{"compound": "InGa₃AsSb₃", "space_group": "Cm, monoclinic", "method": "PET-MAD-S 1.6 (machine-learned potential)", "remark": "without LO-TO splitting", "highest-frequency Γ mode without LO–TO splitting [cm-1]": 173}
{"compound": "La₄MnOSe₆", "space_group": "P6₃mc, hexagonal", "method": "HSEsol", "computed widest gap in the density of states around E_F [eV]": 2.495, "computed electronic gap between occupied and empty levels [eV]": 2.495, "largest local magnetic moment (spin contribution) [μ_B]": 4.444}
{"compound": "La3CSb", "space_group": "P63/mmc", "system": "Bi substituting for Sb, 1 in 6", "method": "r²SCAN+rVV10", "density of states N(E) averaged over approximately E_F ± 0.4 eV [states/eV per atom]": 0.784}
{"compound": "(101)-oriented La₄Sc surface", "space_group": "I4/mmm, tetragonal", "system": "t_film = 3.6 Å", "method": "r2SCAN", "vacuum work function [eV]": 2.9}